Formula; Space group; Case; Method; Remark; Result
4H-SiC; P63mc; interstitial F next to interstitial O, in its lowest form at each charge; DFT-r2SCAN; not checked against measurements; "lowest principal value of the force dipole tensor at defect charge q = -1, Fermi level at the top of the valence band (positive when it dilates the crystal) 10.1 eV; intermediate principal double-force moment of the defect (elastic dipole, positive = expansive), charge -1, Fermi level at the top of the valence band 15.1 eV; largest principal elastic dipole component, q = -1, Fermi level referenced to and set at the VBM (positive sign for lattice dilation) 45.3 eV"
diamond cubic Si; Fd-3m; C on Si's site next to N on Si's site, in its lowest form at each charge; DD-r2SCAN; -; "lowest principal value of the force dipole tensor at defect charge q = -1, Fermi level at the top of the valence band (positive when it dilates the crystal) -33.1 eV; intermediate principal double-force moment of the defect (elastic dipole, positive = expansive), charge -1, Fermi level at the top of the valence band -33.1 eV; largest principal elastic dipole component, q = -1, Fermi level referenced to and set at the VBM (positive sign for lattice dilation) -3.7 eV"
α-Al2O3; -; interstitial Mg, most stable configuration on the diffusion path; DFT-HSE06; not checked against measurements; "lowest principal value of the force dipole tensor at defect charge q = +2, Fermi level at the top of the valence band (positive when it dilates the crystal) 5.9 eV; intermediate principal double-force moment of the defect (elastic dipole, positive = expansive), charge +2, Fermi level at the top of the valence band 5.9 eV; largest principal elastic dipole component, q = +2, Fermi level referenced to and set at the VBM (positive sign for lattice dilation) 39.8 eV"
monoclinic HfO2; P21/c; F on O's site next to Ti on Hf's site, in its lowest form at each charge; DD-r2SCAN; "the supercell may bias an open shell's anisotropy; not checked against measurements"; "lowest principal value of the force dipole tensor at defect charge q = -1, Fermi level at the top of the valence band (positive when it dilates the crystal) -0.4 eV; intermediate principal double-force moment of the defect (elastic dipole, positive = expansive), charge -1, Fermi level at the top of the valence band 3.2 eV; largest principal elastic dipole component, q = -1, Fermi level referenced to and set at the VBM (positive sign for lattice dilation) 8.1 eV"